We ran r2SCAN+U on KCuH₂Se₂O₆Cl (space group No. 13) and found that its ⟨V_Bader⟩(K) is 19.7 Å3, its ⟨V_Bader⟩(Cu) is 10.2 Å3, its ⟨V_Bader⟩(H) is 1.5 Å3, its ⟨V_Bader⟩(Se) is 15.6 Å3, its ⟨V_Bader⟩(Cl) is 32.5 Å3 and its ⟨V_Bader⟩(O) is 15.3 Å3.
When Ag₃Ca₂Ge₂ (space group No. 12) is calculated with r2SCAN, the ⟨V_Bader⟩(Ca) is 14.3 Å3, the ⟨V_Bader⟩(Ag) is 23.1 Å3 and the ⟨V_Bader⟩(Ge) is 25.2 Å3.
We ran r2SCAN on PbLi₂O₃ (space group No. 15) and found that its ⟨V_Bader⟩(Li) is 3.3 Å3, its ⟨V_Bader⟩(Pb) is 13.3 Å3 and its ⟨V_Bader⟩(O) is 15.0 Å3.
When H₃O₅LiS (space group No. 33) is calculated with r2SCAN, the ⟨V_Bader⟩(Li) is 3.2 Å3, the ⟨V_Bader⟩(H) is 1.3 Å3, the ⟨V_Bader⟩(S) is 3.5 Å3 and the ⟨V_Bader⟩(O) is 17.2 Å3.
When Zn₂Pd₃ (space group No. 123) is calculated with r2SCAN, the ⟨V_Bader⟩(Pd) is 16.2 Å3 and the ⟨V_Bader⟩(Zn) is 11.0 Å3.
When Al₇Cu₂La₂Ca (space group No. 166) is calculated with r2SCAN, the ⟨V_Bader⟩(Ca) is 14.3 Å3, the ⟨V_Bader⟩(La) is 23.4 Å3, the ⟨V_Bader⟩(Cu) is 23.3 Å3 and the ⟨V_Bader⟩(Al) is 18.5 Å3.
We ran r2SCAN on Cu₂Ir₃Y (space group No. 191) and found that its ⟨V_Bader⟩(Y) is 14.7 Å3, its ⟨V_Bader⟩(Ir) is 19.5 Å3 and its ⟨V_Bader⟩(Cu) is 11.6 Å3.
When Ba6InSi2 (space group Immm) is calculated with r2SCAN, the ⟨V_Bader⟩(Ba) is 37.3 Å3, the ⟨V_Bader⟩(In) is 69.5 Å3 and the ⟨V_Bader⟩(Si) is 40.3 Å3.
When Sr₃Na₂Br₈ (space group No. 12) is calculated with r2SCAN+rVV10, the ⟨V_Bader⟩(Na) is 10.5 Å3, the ⟨V_Bader⟩(Sr) is 19.3 Å3 and the ⟨V_Bader⟩(Br) is 45.9 Å3.
We ran r2SCAN+rVV10 on BiMnK (space group No. 129) and found that its ⟨V_Bader⟩(K) is 23.7 Å3, its ⟨V_Bader⟩(Mn) is 18.1 Å3 and its ⟨V_Bader⟩(Bi) is 50.0 Å3.
We ran r2SCAN on Al₈Mn₄Hf (space group No. 139) and found that its ⟨V_Bader⟩(Hf) is 16.1 Å3, its ⟨V_Bader⟩(Mn) is 18.4 Å3 and its ⟨V_Bader⟩(Al) is 12.8 Å3.
We ran r2SCAN on IrInLaO₆ (space group No. 163) and found that its ⟨V_Bader⟩(La) is 19.5 Å3, its ⟨V_Bader⟩(In) is 11.9 Å3, its ⟨V_Bader⟩(Ir) is 10.6 Å3 and its ⟨V_Bader⟩(O) is 14.4 Å3.
When Ba2Bi2Si4O13 (space group C2/c) is calculated with r2SCAN, the ⟨V_Bader⟩(Ba) is 24.6 Å3, the ⟨V_Bader⟩(Bi) is 18.4 Å3, the ⟨V_Bader⟩(Si) is 2.8 Å3 and the ⟨V_Bader⟩(O) is 15.8 Å3.
When NbCdO₃F (space group No. 11) is calculated with r2SCAN, the ⟨V_Bader⟩(Cd) is 14.8 Å3, the ⟨V_Bader⟩(Nb) is 9.5 Å3, the ⟨V_Bader⟩(O) is 14.9 Å3 and the ⟨V_Bader⟩(F) is 13.9 Å3.
When Zn₅Rh₆Sb (space group No. 71) is calculated with r2SCAN, the ⟨V_Bader⟩(Rh) is 16.3 Å3, the ⟨V_Bader⟩(Zn) is 10.6 Å3 and the ⟨V_Bader⟩(Sb) is 14.9 Å3.
We ran r2SCAN on Pd₅NbMg₄ (space group No. 123) and found that its ⟨V_Bader⟩(Mg) is 5.5 Å3, its ⟨V_Bader⟩(Nb) is 14.8 Å3 and its ⟨V_Bader⟩(Pd) is 24.1 Å3.